Computed values

RPBE//r²SCAN+rVV10 gives the reaction O-H* + Co(EtCp)2 → O-Co(EtCp)* + EtCpH (first ligand exchange) on SiO2(101) surface (α-cristobalite) bearing 4.9 OH/nm² as single silanols (1.63 nm² cell) (remark: r2SCAN+rVV10 missed its lab check on barriers; a spin crossing wasn't calculated; its electronic state is in doubt) an overall energy barrier including desorption (largest rise from any state to a later one) of 2.02 eV.